We ran PBE0-D3(BJ)//ωB97X-D3(BJ) on the metathesis reaction GeH₂(CH₂CH₃)₂ + Zn(C₂H₅)₂ → GeH(CH₂CH₃)₃ + ZnH(C₂H₅) in the gas phase (remark: not checked against measurements) and found that its activation enthalpy ΔH‡ at 298 K for the singlet pathway from isolated reactants is 119.2 kJ mol⁻¹.

When the gas-phase abstraction Si(CH3)3(N(CH3)2) + O → Si(CH2)(CH3)2(N(CH3)2) + OH is calculated with r²SCAN-D4//ωB97X-D3(BJ) (remark: the same calculation in ωB97M-V missed its lab check on activation energies; the saddle lies below the separated products), the ΔH‡(298 K) relative to separated reactants on the triplet surface is -33.3 kJ mol⁻¹.

We ran ωB97M-V//ωB97X-D3(BJ) on the reaction of TiI₄ with CH₃SH to form Ti(CH₃S)I₃ and HI in the gas phase (remark: this method missed its lab check on activation energies) and found that its activation enthalpy ΔH‡ at 298 K for the singlet pathway from isolated reactants is 76.3 kJ mol⁻¹.

We ran CCSD(T)//ωB97X-D3(BJ) on the reaction of SiH(CH₃)₂(OCH₃) with CH₃OH to form SiH(CH₃)(OCH₃)₂ and CH₄ in the gas phase (remark: the same calculation in ωB97M-V missed its lab check on activation energies) and found that its activation enthalpy ΔH‡ at 298 K for the singlet pathway from isolated reactants is 156.2 kJ mol⁻¹.

When the gas-phase abstraction Ru(PhEt)(chd) + F → Ru(cyclo[C(CH2CH2)CHCHCHCHCH])(chd) + HF (PhEt: ethylbenzene, chd: 1,3-cyclohexadiene) is calculated with r²SCAN-D4//ωB97X-D3(BJ) (remark: the same calculation in ωB97M-V missed its lab check on activation energies), the activation enthalpy at 298 K relative to the separated reactants on the doublet surface is -127.0 kJ mol⁻¹.

When the metathesis reaction WH(O)F₃ + SiH₄ → WH₂(O)F₂ + SiH₃F in the gas phase is calculated with PW6B95-D3(BJ)//ωB97X-D3(BJ) (ωB97X-V for some structures) (remark: not checked against measurements; part of the path wasn't followed, so the barrier may be higher), the activation enthalpy ΔH‡ at 298 K for the singlet pathway from isolated reactants is 63.4 kJ mol⁻¹.

When the reaction of ZrCl₄ with CH₃SH to form Zr(CH₃S)Cl₃ and HCl in the gas phase is calculated with PW6B95-D3(BJ)//ωB97X-D3(BJ) (remark: the same calculation in ωB97M-V missed its lab check on activation energies; the saddle lies below the separated products), the activation enthalpy ΔH‡ at 298 K for the singlet pathway from isolated reactants is 55.1 kJ mol⁻¹.

We ran ωB97M-V//ωB97X-D3(BJ) on the reaction of GeH₂I₂ with HI to form GeHI₃ and H₂ in the gas phase (remark: this method missed its lab check on activation energies) and found that its activation enthalpy ΔH‡ at 298 K for the singlet pathway from isolated reactants is 168.9 kJ mol⁻¹.

When the gas-phase protolysis SiHCl2OCH3 + CH3OH → SiCl2(OCH3)2 + H2 is calculated with r²SCAN-D4//ωB97X-D3(BJ) (remark: the same calculation in ωB97M-V missed its lab check on activation energies), the activation enthalpy ΔH‡ at 298 K for the singlet pathway from isolated reactants is 99.8 kJ mol⁻¹.

When the reaction of SiHF₂N(CH₃)₂ with HF to form SiF₃N(CH₃)₂ and H₂ in the gas phase is calculated with PW6B95-D3(BJ)//ωB97X-D3(BJ) (remark: the same calculation in ωB97M-V missed its lab check on activation energies), the activation enthalpy ΔH‡ at 298 K for the singlet pathway from isolated reactants is 99.8 kJ mol⁻¹.

We ran r²SCAN-D4//ωB97M-V on the gas-phase reaction Mo(thd)3 + NH3 → Mo(NH2)(thd)2 + Hthd (thd: 2,2,6,6-tetramethyl-3,5-heptanedionato) (remark: not checked against measurements; the saddle lies below the separated products; a lower saddle may have been missed; the barrier from the reactants' complex may be much higher) and found that its ΔH‡ (298 K), one step, relative to separated reactants is 154.7 kJ mol⁻¹.

We ran PW6B95-D3(BJ)//ωB97X-D3(BJ) on the gas-phase addition W((CH3)3CN)2(N(CH3)2)2 + SiH2Cl2 → W(SiH2ClNC(CH3)3)((CH3)3CN)(N(CH3)2)2Cl (remark: not checked against measurements) and found that its activation enthalpy ΔH‡ at 298 K for the singlet pathway from isolated reactants is 8.9 kJ mol⁻¹.

When the reaction of MoClF₃ with HF to form MoF₄ and HCl in the gas phase is calculated with CCSD(T)//ωB97X-D3(BJ) (remark: the same calculation in ωB97M-V missed its lab check on activation energies; its basis overbinds saddles with such heavy atoms, so the barrier is probably too low), the ΔH‡(298 K) relative to separated reactants on the triplet surface is 35.2 kJ mol⁻¹.

When the gas-phase abstraction Ti(N(CH3)2)2Cl2 + OH → Ti(CH3NCH2)(N(CH3)2)Cl2 + H2O is calculated with PBE0-D3(BJ)//ωB97X-D3(BJ) (remark: the same calculation in ωB97M-V missed its lab check on activation energies), the activation enthalpy at 298 K relative to the separated reactants on the doublet surface is -109.3 kJ mol⁻¹.

We ran PBE0-D3(BJ)//ωB97X-D3(BJ) on the gas-phase abstraction by OH from Cu(dmap)2, giving Cu(CH₃N(CH₃)CH₂C(CH₃)O)(dmap) and H₂O (dmap: 1-dimethylamino-2-propoxide) (remark: the same calculation in ωB97M-V missed its lab check on activation energies; spin-contaminated) and found that its activation enthalpy ΔH‡ at 298 K for the singlet pathway from isolated reactants is -52.8 kJ mol⁻¹.

We ran r²SCAN-D4//ωB97X-D3(BJ) on the gas-phase protolysis MoCl3F3 + HCl → MoCl4F2 + HF (remark: the same calculation in ωB97M-V missed its lab check on activation energies) and found that its activation enthalpy ΔH‡ at 298 K for the singlet pathway from isolated reactants is 68.9 kJ mol⁻¹.

When the gas-phase protolysis Nb((CH3)3CN)(N(CH3)2)3 + N2H4 → Nb((CH3)3CN)(N(CH3)2)2(NH2NH) + HN(CH3)2 is calculated with PW6B95-D3(BJ)//ωB97X-D3(BJ) (remark: the same calculation in ωB97M-V missed its lab check on activation energies), the activation enthalpy ΔH‡ at 298 K for the singlet pathway from isolated reactants is 11.4 kJ mol⁻¹.

When the metathesis reaction AlH(CH₃)₂ + SiH(CH₃)₃ → AlH₂(CH₃) + Si(CH₃)₄ in the gas phase is calculated with CCSD(T)//ωB97X-D3(BJ) (remark: not checked against measurements), the activation enthalpy ΔH‡ at 298 K for the singlet pathway from isolated reactants is 92.6 kJ mol⁻¹.

We ran ωB97M-V//ωB97X-D3(BJ) on the gas-phase oxidative addition Rh(C2H4)2(acac) + SiH2Cl2 → Rh(SiH2Cl)(C2H4)2(acac)Cl (acac: acetylacetonate) (remark: this method missed its lab check on activation energies; part of the path wasn't followed, so the barrier may be higher) and found that its activation enthalpy ΔH‡ at 298 K for the singlet pathway from isolated reactants is 66.7 kJ mol⁻¹.

When the reaction of MoO₂(NH₂)Cl with NH₃ to form MoO₂(NH₂)₂ and HCl in the gas phase is calculated with CCSD(T)//ωB97X-D3(BJ) (remark: the same calculation in ωB97M-V missed its lab check on activation energies; the saddle lies below the separated products; its basis overbinds saddles with such heavy atoms, so the barrier is probably too low), the activation enthalpy ΔH‡ at 298 K for the singlet pathway from isolated reactants is 57.5 kJ mol⁻¹.

When the gas-phase insertion RhH(CO)4 + SiHCl → Rh(SiH2Cl)(CO)4 is calculated with r²SCAN-D4//ωB97X-D3(BJ) (remark: the same calculation in ωB97M-V missed its lab check on activation energies), the activation enthalpy ΔH‡ at 298 K for the singlet pathway from isolated reactants is -53.5 kJ mol⁻¹.

When the metathesis reaction SnCl₂ + GeH₄ → SnHCl + GeH₃Cl in the gas phase is calculated with PBE0-D3(BJ)//ωB97X-D3(BJ) (remark: not checked against measurements; the saddle lies below the separated products), the activation enthalpy ΔH‡ at 298 K for the singlet pathway from isolated reactants is 82.4 kJ mol⁻¹.

When the reaction of Zn(C₂H₅)(OH) with H₂O to form Zn(OH)₂ and C₂H₆ in the gas phase is calculated with ωB97M-V//ωB97X-D3(BJ) (remark: this method missed its lab check on activation energies), the activation enthalpy ΔH‡ at 298 K for the singlet pathway from isolated reactants is 85.0 kJ mol⁻¹.

We ran r²SCAN-D4//ωB97X-D3(BJ) on the reaction of Ni(CH₂CHCH₂)₂ with CH₃SH to form Ni(CH₂CHCH₂)(CH₃S) and CH₃CHCH₂ in the gas phase (remark: the same calculation in ωB97M-V missed its lab check on activation energies; the saddle lies below the separated products) and found that its activation enthalpy ΔH‡ at 298 K for the singlet pathway from isolated reactants is 7.3 kJ mol⁻¹.